Computed values

r²SCAN+rVV10 gives adsorbed Cl atom on the bare (0001) surface of titanium (0.84 adsorbates per nm²) (remark: the slab's magnetism is unchecked; the slab's magnetism is probably much exaggerated) a Φ(with adsorbate) − Φ(without adsorbate) of -0.01 eV and an absolute Hirshfeld spin moment of the adsorbate of 0.15 μB.